Compound & System & Functional & Remark & Effective coordination number in cation layer 1 from the surface, averaged over both faces & Effective coordination number in cation layer 2 from the surface, averaged over both faces & Effective coordination number in cation layer 3 from the surface, averaged over both faces \\
\hline
a free-standing (111) film of 5 cation layers cut from non-polar orthorhombic (Pbcn) HfO2 & indexed on a 4.9 × 5.7 × 5.2 Å cell, bare & r2SCAN+rVV10 & not checked against measurements & 4.9 & 5.9 & 5.9 \\